Calculated properties

| Formula | Space group | System | Functional | Remark | Result |
|---|---|---|---|---|---|
| InAs | F$\bar{4}$3m, No. 216 | Fe_In at the ISF on the (111) plane, charge 0 | PBEsol on rescaled r²SCAN geometries (VASP) | not checked against measurements | segregation energy (on the site nearest the fault plane, negative if bound) -0.012 eV; segregation energy (on the lowest site near the fault, negative if bound) -0.016 eV |
| 4H-SiC | P6$_3$mc, No. 186 | vacancy–S complex (V$_{\mathrm{Si}}$–S$_{\mathrm{C}}$), 4H polytype, charge -1, spin 1/2, on the hexagonal site of C and the quasi-cubic site of Si, about C1 symmetry, nucleus: C with 3 Si at 1.84 to 1.85 Å, with the most spin | PBEsol on HSE06 geometries | - | isotropic ¹³C hyperfine coupling a 73.5 MHz; axial ¹³C hyperfine coupling b (A∥ = a + 2b) 49.2 MHz; net spin on the atom (in its Voronoi cell) 0.565 electrons |
| InP(110) at zero adsorbate coverage | - | etch step CF3I(g) → CF3 (on 1 In) + I (on 1 P) (CF3I breaking its C-I bond), 1.47 nm² cell | rev-vdW-DF2//r²SCAN+rVV10 | not checked against measurements | activation barrier (from the adsorbed state) 0.85 eV; transition-state energy (relative to the separated reactants) 0.25 eV; reverse barrier 0.87 eV |
| zinc-blende CdTe | - | tellurium divacancy (V$_{\mathrm{Te}}$–V$_{\mathrm{Te}}$), in its lowest form at each charge | DD-r²SCAN | not checked against measurements | relaxation volume (charge +2, Fermi level at the valence band top) 22.9 Å³; relaxation volume (charge +2, Fermi level at the conduction band bottom) 49.8 Å³; slope of the formation energy with tensile biaxial strain in the (001) plane (charge +2, Fermi level at the valence band top, minimum over orientations) -47 meV/%; slope of the formation energy with tensile biaxial strain in the (001) plane (charge +2, Fermi level at the valence band top, maximum over orientations) -36 meV/%; slope of the formation energy with tensile strain under uniaxial stress along [110] (charge +2, Fermi level at the valence band top, minimum over orientations) -34 meV/%; slope of the formation energy with tensile strain under uniaxial stress along [110] (charge +2, Fermi level at the valence band top, maximum over orientations) -11 meV/% |
| the reaction CNH* → CN* + H* on Al-terminated Ni2Al3(10-11) | - | - | optB88-vdW//rev-vdW-DF2 | the same calculation in rev-vdW-DF2 missed its lab check | activation barrier from the adsorbed reactant 1.48 eV |
| amorphous In-Zn-O with In:Zn = 2:1 | - | O atom (bonded to 3 In at 2.03 to 2.13 Å), defect-free, quenched sample 6 | LAK on r²SCAN geometries | such values missed their lab check; a learned potential made the glass | quadrupole coupling C_Q of ¹⁷O 4.44 MHz |
| Si-I | - | Se–Pt complex (Se$_{\mathrm{Si}}$–Pt$_{\mathrm{Si}}$), charge 0, spin 1, about C3v symmetry, nucleus: Si with 3 Si at 2.34 to 2.36 Å and 1 Se at 2.42 Å, 3.92 Å from the atom with the most spin, mean of 3 alike | PBEsol on HSE06 geometries | the ground state is unsure; a mean over unlike nuclei or directions; not a gapped ground state in this method; sensitive to the k-mesh | net spin on the atom (in its Voronoi cell) 0.081 electrons |
| interstitial H near the interface of Al2O3 on Al0.25Ga0.75N(0001) | - | 5.1 Å into the amorphous Al2O3 from interface 1, the Ga face, (0001), of Al0.25Ga0.75N against Al2O3, bonded to 1 O at charge +1, bonded to 2 Al at charge -1, Fermi level at the VBM of Al0.25Ga0.75N, against H2 molecules | DFT-r2SCAN | one site in one model; the H stays a proton, with its electrons on the stack's own atoms; not checked against measurements | formation energy (charge 0) 2.19 eV |
| unsaturated Ge bond with Ge_2Si back-bonds near the SiO$_2$/Si$_{0.25}$Ge$_{0.75}$(001) interface, Si$_{0.25}$Ge$_{0.75}$ being strain-free | - | 0.5 Å into the Si0.25Ge0.75 from interface 2, total charge 0, reaction: Ge• + H2O → Ge-OH + H | r²SCAN + harmonic transition-state theory | one path at one site in one model; the bonds that change differ from those named; the released atom ends up bonded, not free; may include a change elsewhere in the stack; only H's modes are counted; no tunnelling; not checked against measurements | kinetic isotope effect on the reverse rate, hydrogen over deuterium (at 125 °C) 2.3 |
| gas-phase silylation MoO2(acac)2 + SiH2Cl2 → MoO2(SiHCl2)(acac) + Hacac | - | Hacac: acetylacetone (enol), acac: acetylacetonate | ωB97X-D3(BJ) | - | H-O distance (new bond in the second product) 1.01 Å; H-O Mayer bond order (new bond in the second product) 0.86 |
| HCOOH* dissociation into HCO* and OH* on I-precovered Mo(110) (5.3 I/nm²) | - | 1.12 nm² cell | optB88-vdW//rev-vdW-DF2 | the same calculation in rev-vdW-DF2 missed its lab check on clean surfaces' barriers; the layer rearranges into a higher form than its reference, and a lower one may exist | activation barrier from the adsorbed reactant 0.25 eV; reverse activation barrier from the separately adsorbed products 1.48 eV; energy of the transition state less that on the clean surface, both relative to the gas 0.94 eV |
| H_i near the SiO$_2$/Si$_{0.5}$Ge$_{0.5}$(001) interface, Si$_{0.5}$Ge$_{0.5}$ coherently strained to Si | - | 0.6 Å into the amorphous SiO2 from interface 1, bonded to 2 Si at charge +1, bonded to 1 Si at charge -1 | DFT-HSE06 | one site in one model; its rebonding leaves an atom further out short of a bond; this method missed its lab check | transition level above valence band of Si0.5Ge0.5 (+1/-1) 0.18 eV; transition level below conduction band of Si0.5Ge0.5 (+1/-1) 0.56 eV; transition level above valence band of amorphous SiO2 (+1/-1) 4.20 eV; transition level below conduction band of amorphous SiO2 (+1/-1) 3.27 eV |
| Sb_Si substituent at a Si dangling-bond site with three N back-bonds near the Si$_3$N$_4$/polar-Al$_{0.25}$Ga$_{0.75}$N interfaces | - | 5.1 Å into the amorphous Si3N4 from interface 2, the N face, (000-1), of Al0.25Ga0.75N against Si3N4 | TASK | one site in one model; one charge is only metastable; the glass itself may hold the carrier; involves a charge at which the stack's own anions bond to each other; the same calculation in HSE06 missed its lab check | transition level above valence band of Al0.25Ga0.75N (+2/+1) 0.51 eV |
| wurtzite GaN | P63mc | Fe on Ga's site next to P on N's site, charge -1, spin 2, about Cs symmetry, nucleus: P with 3 Ga at 2.20 Å and 1 Fe at 2.25 Å, part of the defect, 2.25 Å from the atom with the most spin | PBEsol on HSE06 geometries | the isotropic part lacks core polarization; in a test radical the isotropic part was over 25% off the all-electron value | isotropic ³¹P hyperfine coupling a 68.1 MHz; axial ³¹P hyperfine coupling b (A∥ = a + 2b) 6.09 MHz |
| OH-terminated SiO$_2$(101) (α-cristobalite, single silanols, 4.9 OH nm⁻²) | - | etch step (*O)3Si(CF3) + HCl(g) → (*O)3SiCl + CHF3(g) (HCl replacing CF3), 1.63 nm² cell | rev-vdW-DF2//r²SCAN+rVV10 | r2SCAN+rVV10 missed its lab check on barriers | activation barrier (from the adsorbed state) 2.62 eV |
| Al-site Ag at the [001] symmetric tilt Σ5 (310) boundary in the L1₂ intermetallic Al$_3$Sc | - | one solute atom per 1.06 nm² | DFT-r2SCAN | not checked against measurements | Rice-Wang change in the work of separation per solute atom (negative if embrittling) (solute at its most stable site on either fracture surface) 0.36 eV; change in the work of separation per area (solute at its most stable site on either fracture surface) 0.05 J/m²; free-surface segregation energy from a substitutional site in bulk Al3Sc (negative if bound) (solute at its most stable site on either fracture surface) -0.19 eV |